Computed values

Compound  Space group  System  Method  Remark  Result
BeZnSeTe  Pmm2  (010) biaxial strain, ε = -1%  r²SCAN  -  E(ε) − E(0) 1.844 meV/atom; average in-plane stress (tensile positive) -1.320 GPa
In3Ga4Sb4As3  R3m  (0001) biaxial strain, ε = +3.6%  MACE-MPA-0 (machine-learned potential)  -  E(ε) − E(0) 21.92 meV/atom; average in-plane stress (tensile positive) 3.173 GPa
hexagonal Ge2Sb2Te5  P-3m1  +1.5% shear strain between [1-100] and [0001]  r2SCAN+rVV10  -  E(ε) − E(0) 0.528 meV/atom; shear stress τ 0.349 GPa
Cs2RbKCd4P4  C2/m  (010) biaxial strain, ε = +2%  PET-OMat-S (machine-learned potential)  -  E(ε) − E(0) 4.250 meV/atom; average in-plane stress (tensile positive) 1.029 GPa
hafnium zirconium vanadium sulfide HfZrVS6  P3m1  +2.25% shear, axes [11-20] and [1-100]  MACE-MPA-0+D3(BJ) (machine-learned potential)  -  E(ε) − E(0) 0.787 meV/atom; shear stress τ 1.150 GPa
C2H7N3O2  P-1  (010) biaxial strain, ε = +2.4%  r2SCAN+D3(BJ)  -  E(ε) − E(0) 0.720 meV/atom; average in-plane stress (tensile positive) 0.618 GPa
Ru2GeSi  P21  (010) biaxial strain, ε = -1.2%  r²SCAN  -  E(ε) − E(0) 3.543 meV/atom; average in-plane stress (tensile positive) -3.424 GPa
Mg2Zn3S2Se3  Imm2  (010) plane strained biaxially by +2%, remaining dimensions unchanged  PET-OMat-S (machine-learned potential)  -  E(ε) − E(0) 7.285 meV/atom; average in-plane stress (tensile positive) 2.387 GPa
CoIr3  Pm-3m  -2.4% biaxial strain in the (001) plane  PET-OMAD-S (machine-learned potential)  -  E(ε) − E(0) 33.50 meV/atom; average in-plane stress (tensile positive) -17.64 GPa
In2Al2NAs3  Amm2  +2.25% shear, axes [100] and [001]  PET-OMat-S (machine-learned potential)  -  E(ε) − E(0) 1.533 meV/atom; shear stress τ 0.900 GPa
iron nickel boride Fe2NiB  I-4  uniaxially strained by +1% along [001], zero transverse strain  PET-OMat-S (machine-learned potential)  -  E(ε) − E(0) 0.984 meV/atom; axial stress under uniaxial loading (tensile positive) 3.271 GPa
ZrTa2SnSe8  P2/m  +2% uniaxial strain along [010], other dimensions held  r2SCAN+rVV10  doubtful: the cells may differ in a second way, such as a distortion that only some of them made, so their differences needn't come from the stated change  E(ε) − E(0) 2.617 meV/atom; axial stress under uniaxial loading (tensile positive) 1.442 GPa
rock-salt InP  Fm-3m  -0.5% biaxial strain in the (001) plane  GFN1-xTB (tight binding)  -  E(ε) − E(0) 0.811 meV/atom; average in-plane stress (tensile positive) -1.423 GPa
La4PdPt3Si4  C2  +2% biaxial strain in the (001) plane  PET-OMat-S (machine-learned potential)  -  E(ε) − E(0) 6.804 meV/atom; average in-plane stress (tensile positive) 2.339 GPa
TiFe4In intermetallic  F-43m  (111) biaxial strain, ε = +1.6%  MACE-MPA-0 (machine-learned potential)  -  E(ε) − E(0) 5.821 meV/atom; average in-plane stress (tensile positive) 4.207 GPa
15R-ZnS  R3m  +0.75% shear strain between [1-100] and [11-20]  Stillinger-Weber (force field)  -  E(ε) − E(0) 0.079 meV/atom; shear stress τ 0.173 GPa
L12 NbCo3  Pm-3m  +1.6% uniaxial strain along [001]  PET-MAD-S 1.6 (machine-learned potential)  -  E(ε) − E(0) 2.552 meV/atom; axial stress under uniaxial loading (tensile positive) 4.409 GPa
Mo7Co6  R-3m  +3% uniaxial strain along [1-100]  CHGNet 0.3.0 (machine-learned potential)  -  E(ε) − E(0) 5.292 meV/atom; axial stress under uniaxial loading (tensile positive) 4.162 GPa
W2Mo2S5Te3  P3m1  uniaxially strained by -2.4% along [11-20]  r2SCAN+D3(BJ)  -  E(ε) − E(0) 7.623 meV/atom; axial stress under uniaxial loading (tensile positive) -5.052 GPa
copper cadmium hafnium selenide Cu2CdHfSe4  I-42m  uniaxially strained by +0.5% along [001]  GGA-PBEsol  -  E(ε) − E(0) 0.045 meV/atom; axial stress under uniaxial loading (tensile positive) 0.156 GPa
In4AlAsSb4  R3m  -1.5% biaxial strain in the (0001) plane  GGA-PBEsol  -  E(ε) − E(0) 4.526 meV/atom; average in-plane stress (tensile positive) -1.518 GPa
SbSe2  C2/m  (001) biaxial strain, ε = +1%  r2SCAN+D3(BJ)  -  E(ε) − E(0) 0.825 meV/atom; average in-plane stress (tensile positive) 0.500 GPa
Mg4IrPtAl2 intermetallic  P-6m2  (0001) biaxial strain, ε = -2%  HSE  -  E(ε) − E(0) 10.64 meV/atom; average in-plane stress (tensile positive) -5.455 GPa
omega-phase titanium  -  uniaxially strained by +1% along [0001]  GFN1-xTB (tight binding)  -  E(ε) − E(0) 1.537 meV/atom; axial stress under uniaxial loading (tensile positive) 2.083 GPa